First-principles data

At the DFT (PBE) level, IrCo4 [C2/m, #12] shows an electronic DOS in a window of about ±0.2 eV centered on the Fermi energy of 1.407 states/eV per atom, an electron spin polarization in an energy window around E_F of -39.71 % and a largest atomic spin magnetic moment of 1.714 μB.